Calculated properties

In3Se2S2 (space group C2/m), (201) surface by DFT-r2SCAN => surface energy per unit area 0.20 J m⁻²
Mo$_3$Ta (space group P4/nmm), (113) face by DFT-r2SCAN => work function φ 3.88 eV
perovskite MnVO3 (space group Pnma) by r²SCAN+U with independent particles and r²SCAN+U's gap, where absorption reaches 1 per μm => photon energy at which the absorption coefficient reaches 1 μm⁻¹ 0.52 eV
AuY (space group Cmcm) by DFT-r2SCAN => formation energy -0.96 eV per atom
Ac2O2Te5 (space group Cmcm) by rev-vdW-DF2 => formation energy -1.62 eV per atom
TiBa$_2$RbO$_4$F (space group I4/mcm), (110) face by DFT-r2SCAN => surface energy per unit area 0.69 J m⁻²
GaCoRe$_2$Ge$_4$ (space group P$\bar{4}$n2) by DFT-r2SCAN => cell volume per atom 15.1 A^3/atom
NiZrH$_3$ (space group Cmcm) by G0W0 from r²SCAN => inelastic lifetime τ of 2 eV electrons in the G0W0 approximation 6.2 fs, electron IMFP at 2 eV (G0W0) 2.4 nm, electron IMFP at 5 eV (G0W0) 0.6 nm, hot-hole lifetime at 2 eV (G0W0) 3.6 fs, hole λ$_{inel}$ (2 eV, G₀W₀) 0.5 nm
K2NaAgAl4S8 (space group P-1), (010) surface by r²SCAN+rVV10 (remark: perhaps lowered by a distortion) => surface energy per unit area 0.52 J m⁻²
Zn$_2$CaSrO$_4$ (space group P2$_1$/c), temperature: 300, mass of: Ca, mass: 173.0 by Boltzmann equation in r²SCAN, with Ca's mass set to 173 => average lattice thermal conductivity at 300 K (BTE, r2SCAN) with the atomic mass of one element changed 2.08 W/(m K), r2SCAN Boltzmann-transport lattice thermal conductivity κ$_l$ along the best-conducting direction at 300 K after mass substitution on one element 2.50 W/(m K), lattice thermal conductivity along the least conductive direction at 300 K (BTE, r2SCAN, one element's atomic mass modified) 1.77 W/(m K), lattice thermal conductivity anisotropy κ$_{max}$/κ$_{min}$ at 300 K with one element's mass changed (BTE, r2SCAN) 1.42, mean phonon thermal conductivity of the isotopically pure crystal at 300 K from the Boltzmann transport equation in r2SCAN, with the mass of one element altered 2.09 W/(m K), mean fractional linewidth ⟨Γ/ω⟩ at T = 300 K from the phonon BTE (r2SCAN, one element assigned a different mass) 4.12 %
alpha-Zr$_2$N$_2$S by r²SCAN+rVV10 => incompressibility 172 GPa
aluminum sulfide (space group I4$_1$/amd) by DFT-HSE06 => net spin moment 0.00 μB per atom
Ta$_5$CN$_4$ (space group Amm2) by DFT-r2SCAN => crystal density 14.83 g/cm³, decomposition energy (negative if stable) 86 meV/atom, cohesion energy 7.79 eV per atom, DOS(E$_F$) 0.43 per eV per atom
Ba$_2$RbGeO$_4$F (space group I4/mcm), (101) face by DFT-r2SCAN (remark: may be polar) => surface energy per unit area 0.76 J m⁻²
Cd$_4$SeS$_3$ (space group I$\bar{4}$2m) by DFT-HSE06 => computed E$_{gap}$ 1.96 eV
Bi$_6$PbO$_{12}$ (space group P$\bar{1}$) by r²SCAN, from the elastic constants => longitudinal sound velocity v$_l$ (polycrystalline average) 3.55 km s⁻¹, transverse elastic wave velocity v$_t$ of the polycrystalline material 1.89 km s⁻¹, θ$_D$ from the elastic constants C$_{ij}$ 249 K
BiPb$_5$Te$_6$ (space group P$\bar{3}$m1) by r²SCAN, from the Fermi surface => r2SCAN mean plasma frequency ω$_p$ 2.43 eV
PbO2 (space group I4/m) by DFT-r2SCAN => formation energy -0.89 eV per atom [measured: PbO2 (tetragonal, P42/mnm): formation enthalpy = -277.4 kJ/mol (298 K)]
Be$_2$Au (space group P6$_3$/mmc), (21$\bar{3}$0) face by DFT-r2SCAN => surface energy per unit area 1.58 J m⁻²
SnBaGeSbAs (space group R3m) by DFT-r2SCAN => lattice thermal conductivity along the most conductive direction at 300 K (BTE, r2SCAN) 2.60 W/(m K)
TcMoW$_2$ (space group Fm$\bar{3}$m), spin-orbit: if heavy by derived from Eliashberg theory (on r²SCAN's linear response, with PBEsol's spin-orbit correction) => depairing current density J$_d$ of the defect-free crystal 107 MA/cm²
Al$_2$LiPN$_4$ (space group Pmn2$_1$) by DFT-HSE06 => net spin moment 0.00 μB per atom
Al$_2$Si$_7$C$_7$N$_2$ (space group Pmn2$_1$) by HSE06 with spin-orbit coupling where it matters, at 300 K => m*$_{DOS}$,e (HSE06) 0.59 mₑ
FeOBr (space group Pmmn) by Meep, on r²SCAN+U with the gap of HSE06 => wire-grid polarizer extinction ratio at 365 nm 10.4 dB, wire-grid polarizer transmittance at 365 nm 79 %
ZrTe$_2$S (space group P2$_1$/m) by r²SCAN+D4 => computed E$_{gap}$ 0.00 eV
Mg$_2$La$_8$N$_9$ (space group R$\bar{3}$m) by r²SCAN, with independent particles => 193 nm k value of the film 1.36, film RI at 193 nm 2.28
ZnGa2SnN4 (space group P-42m), temperature: 300, grain: 20 by Boltzmann equation in PET-MAD, on a structure that the potential relaxed and DFT didn't => off-diagonal share of the lattice thermal conductivity at 300 K in an MLIP-based BTE calculation 0.17 %, four-phonon scattering fraction for heat-carrying phonons at 300 K (BTE, MLIP) 4.6 %, phonon mean-free-path at a normalised accumulated thermal conductivity of 0.5 at 300 K (Peierls–Boltzmann equation, ML interatomic potential) 239.2 nm, phonon thermal conductivity along a at 300 K from the BTE with MLIP force constants 74.71 W/(m K), MLIP-BTE κ$_l$ ∥ b at 300 K 74.71 W/(m K), κ$_L$ along c at 300 K (MLIP-BTE) 73.15 W/(m K)
cesium neptunate (space group I4/mmm) by r²SCAN+U => maximum local moment m$_{max}$ 0.95 μ_B, μ$_{0M}$ 0.00 T, ferromagnetic stabilization energy relative to the lowest competing magnetic order -13 meV per magnetic atom
Bi$_5$Pd$_3$Te (space group P3m1) by DFT-PBEsol => crystal density 10.81 g/cm³, decomposition energy (negative if stable) 28 meV/atom, DOS(E$_F$) 0.45 per eV per atom
Rb2BeSnTe4 (space group Fddd) by r²SCAN+rVV10 => net spin moment 0.00 μB per atom
GdY3O6 (space group Ia-3) by DFT-r2SCAN => crystal density 5.70 g/cm³, decomposition energy (negative if stable) 4 meV/atom, cohesion energy 7.17 eV per atom
InSc$_3$O$_2$ (space group Pmmn) by r²SCAN, for the best-conducting or the mean polarisation (remark: above a zero of ε1 at 0.87 eV that is too damped to count) => lowest plasmon energy ħω_p (highest-conductivity or averaged polarization) 9.26 eV